acid hydrolysis of the Ga–N bond in the GaN cluster model GaF2(H2O)-NHGa(OH)2(H2O) by aqueous H3O⁺, hydrolysis in 1 M etchant with 3 extra explicit solvent waters
functional: ωB97M-V/C-PCM//B3LYP-D4
remark: this method missed its lab check; the change with temperature is unreliable; the metal has fewer neighbors than in many solids, so may react far more easily than its film; the metal may hold too few waters; ωB97M-V's barriers on metals are below measured ones; forms with a further bridge, which can be much lower, were left out
log10 of the Eyring rate per bond in s⁻¹ (80 °C, 1 mol/L of etchant): 0.1
log10 of the Eyring rate per bond in s⁻¹ (160 °C, 1 mol/L of etchant): 2.3

adsorbate-free Ge(100) with buckled Ge-Ge dimers in a p(2×2) arrangement, F atom (bonded to Ge of the surface; F-surface Ge 1.76 Å) of reacted SF4 (split into F2S (on Ge) and 2 × F (on Ge)), adsorbate coverage of 0.78 per nm²
functional: r2SCAN ΔSCF on r2SCAN+rVV10 geometries
remark: its lab check passed, but had no case like this; other products may be lower
core-level F 1s binding energy (from the vacuum level of the adsorbate-free surface, calibrated to one measured line): 688.86 eV

CoF2(110), reaction Co* + 2 F* + 2 HCl(g) → Co vacancy + CoCl2(g) + 2 HF(g) at a top Co atom (originally bonded to 5 F), surface area of 1.25 nm² per cell
functional: RPBE//r2SCAN+rVV10
remark: r2SCAN+rVV10 missed its lab check on which materials etch; its electronic state is in doubt
overall reaction energy per atom removed: 0.98 eV

bare rutile TiO2(110), ligand transfer O* + Hacnac → O-H* + acnac* (acnac = 4-iminopent-2-en-2-olate), which hands acnac to a top Ti atom (originally bonded to 5 O), 1.15 nm² cell
functional: HSE06-D3(BJ)//r2SCAN+rVV10
remark: not checked against measurements; sensitive to the slab's thickness
adsorption energy before reaction (negative if bound): -2.13 eV
reaction energy (from the separated reactants to the product): -1.87 eV

fragmentation of surface-bound SiI3OCH3 into CH3O and SiI3 adsorbates on ZrSi2(021) (Si as the terminating layer, unit cell edges c < a < b)
functional: r2SCAN+rVV10//rev-vdW-DF2
remark: not checked against measurements
reaction energy (each species adsorbed separately): -1.54 eV

MgO (Fm-3m), interstitial O, net spin 1 μB at charge +1 and 0 μB at charge 0
functional: DFT-r2SCAN
remark: from an extrapolated curve; such barriers missed their lab check, and real ones can be far lower
classical capture barrier from the configuration-coordinate curves (hole capture at charge 0): 0.16 eV
Marcus capture barrier (hole capture at charge 0): 0.17 eV

amorphous In2O3, O atom (neighbours In at 2.06 Å (which has 5 O), In at 2.17 Å (6 O), In at 2.20 Å (4 O); 2.69 Å from the defect) at an O vacancy with one H 2.8 Å away (charge -1; as H on metal; the missing O was bonded to 4 In; the metals nearest to the vacant site are In at 1.8 Å, In at 2.1 Å, In at 2.1 Å, In at 2.6 Å and In at 3.7 Å)
functional: r2SCAN ΔSCF
remark: not checked against measurements; a learned potential made the glass; it may ionize in a larger cell; metals trap two of the electrons, and in HSE06 such forms are almost never as stable as charge +1; without the cell's charged background, about 0.2 eV higher per unit of positive charge
core-level O 1s binding-energy shift (relative to its element's mean in the defect-free film): -0.51 eV

the reaction Zn(C2H5)* + WOF4* → Zn(C2H5)F* + WOF3* on W(110)
functional: r2SCAN+rVV10//rev-vdW-DF2
remark: the same calculation in rev-vdW-DF2 missed its lab check; a lower path, on which other bonds change too, may exist; only an estimate, as no saddle converged
activation barrier from the separately adsorbed reactants: 1.15 eV

interstitial oxygen close to the interface between Al2O3 and Al0.25Ga0.75N(0001), 0.9 Å into the amorphous Al2O3 from interface 1, the Ga face, (0001), of Al0.25Ga0.75N against Al2O3, bonded to 3 Al at charge +1, bonded to 3 Al at charge -2
functional: DFT-HSE06
remark: one site in one model; a metastable level; this method missed its lab check
transition level above valence band of Al0.25Ga0.75N (-1/-2): 1.47 eV
transition level below conduction band of Al0.25Ga0.75N (-1/-2): 2.24 eV
transition level above valence band of amorphous Al2O3 (-1/-2): 1.77 eV
transition level below conduction band of amorphous Al2O3 (-1/-2): 3.67 eV

monoclinic ZrO2, defect pair of zirconium-site aluminum and an oxygen vacancy, charge 0, spin 1/2, on the O site with 3 Zr at a mean 2.09 Å, about C1 symmetry, nucleus: O with 1 Al at 1.92 Å and 2 Zr at 2.04 to 2.07 Å, 3.7 Å from the atom with the most spin
functional: r2SCAN on HSE06 geometries
net spin on the atom (in its Voronoi cell): 0.035 electrons

adsorbed H atom on I-precovered Mo(321), I precoverage 6.3 × 10¹⁴ cm⁻², in-plane cell area 1.11 nm²
functional: RPBE//rev-vdW-DF2
remark: the same calculation in rev-vdW-DF2 missed its lab check on clean surfaces
formation energy (against H2(g)): -0.46 eV
change in adsorption energy from the clean surface (positive if weaker): 0.23 eV

planar-constrained hexagonal h-GaN with 16.7% of the cations replaced by Sb, zero external stress, random alloy modelled by one Ga40Sb8N48 SQS
functional: r2SCAN+rVV10
remark: not checked against measurements
lattice constant a: 3.283 Å
lattice constant c: 5.412 Å

adsorbate-free Ag(111) surface, ordered monolayer of the phosphonic acid C10H6F17O3P (R-PO(OH)2 → RPO3* + H2, R = 1H,1H,2H,2H-perfluorodecyl)
functional: optB88-vdW on rev-vdW-DF2 geometries
remark: not checked against measurements; a small difference, which magnifies errors
reaction energy per added molecule (on going from 2.32 to 2.78 per nm², negative if favourable): -1.7 eV
reaction energy per added molecule (on going from 2.78 to 3.47 per nm², negative if favourable): -1.5 eV

MoC (P-6m2), (10-10)-oriented surface, structure type: WC, slab: 17.7 Å, cell: 1×1 (relaxed), plane spacing at cut: 1.68 Å, terminations: C (one side) and Mo (other side)
functional: DFT-r2SCAN
work function (on the side cut with C outermost): 5.36 eV
work function (on the side cut with Mo outermost): 4.70 eV

initially bare TiO2-terminated tetragonal SrTiO3(001) surface with 2 Br in place of each of 2.5 O per nm², reaction O(surface) + 2 HBr(g) → 2 Br(surface) + H2O(g), surface area of 1.21 nm² per cell
functional: rev-vdW-DF2//r2SCAN+rVV10
remark: not checked against measurements; a rebuilt layer, which a real surface needn't reach
mean reaction energy (from zero up to this coverage): -1.80 eV
mean reaction energy (from 0.8 per nm² up to this coverage): -1.71 eV

H-capped Si(111) (one H per first-layer Si) functionalized with 2.6 Br per nm² by displacement of H, recoil ejection of SiBr from the surface, outward momentum normal to the surface imparted to the entire SiBr moiety, attached via 3 Si–Si bonds with its Si lying 2.25 Å beneath the topmost atom, 1.15 nm² simulation cell, 0 K
functional: r2SCAN molecular dynamics
remark: not checked against measurements; it's so stretched that it may come apart
outward kinetic energy left to the SiBr once it has escaped (estimated after a recoil of 18.73 eV): 7.97 eV